First-principles data

1. wurtzite aluminium nitride [P63mc], Al-site B, energetically preferred configuration in each charge state: DD-r²SCAN (remark: not checked against measurements) (+/0) charge transition level above the VBM 1.09 eV, d(ET − EV)/dp, +1/0 level -34 meV/GPa, pressure derivative of the (+1/0) level depth below the conduction-band minimum 78 meV/GPa